formula  case  theory  remark  result
gas-phase reaction AuMe(PEt3) → AuMe + PEt3  -  ωB97M-V//PBE0-D3(BJ)  this method missed its lab check  bond dissociation enthalpy at 298 K 198.9 kJ/mol; Gibbs energy of reaction at 298 K and 1 bar 154 kJ/mol; Gibbs energy of reaction at 500 K and 1 bar 120 kJ/mol; Gibbs energy of reaction at 700 K and 1 bar 88 kJ/mol
gas-phase reaction Ru(nacnac)3 → Ru(nacnac)2 + nacnac  nacnac: N,N'-dimethyl-2,4-pentanediiminato  PBE0-D3(BJ)  not checked against measurements; a ground state's spin is unsure  bond dissociation enthalpy at 298 K 303.8 kJ/mol; reaction entropy at 298 K and 1 bar 261 J/(mol K)
gas-phase reaction InCl3(OMe2) → InCl3 + Me2O  -  ωB97M-V//PBE0-D3(BJ)  this method missed its lab check  bond dissociation enthalpy at 298 K 100.0 kJ/mol; Gibbs energy of reaction at 298 K and 1 bar 56 kJ/mol; Gibbs energy of reaction at 500 K and 1 bar 25 kJ/mol; Gibbs energy of reaction at 700 K and 1 bar -6 kJ/mol
gas-phase reaction Hf(CH2SiMe3)Cl3 → HfCl3 + CH2SiMe3  -  r²SCAN-D4//PBE0-D3(BJ)  not checked against measurements  bond dissociation enthalpy at 298 K 319.4 kJ/mol